DFT results

compound & case & theory & remark & activation barrier from the adsorbed reactant [eV] \\
\hline
Mo(CH2CHCH2)(ads) → Mo(ads) + CH2CHCH2(ads) on Mo(110) & - & RPBE//rev-vdW-DF2 & - & 0.51 \\
cyclo[CH2CH2CH2CHCH2CH2CHCH]* → cod* + H* on Ir(111) & cod: 1,5-cyclooctadiene & rev-vdW-DF2 & this method missed its lab check & 0.80 \\
cyclo[C(CCH)CHCH(O)CHCH]* → cyclo[C(CC)CHCH(O)CHCH]* + H* on Ru(10-11) & - & rev-vdW-DF2 & this method missed its lab check & 0.71 \\
surface reaction CCOH_ads → CCO_ads + H_ads on single-crystal Rh(211) & - & rev-vdW-DF2 & this method missed its lab check & 1.08 \\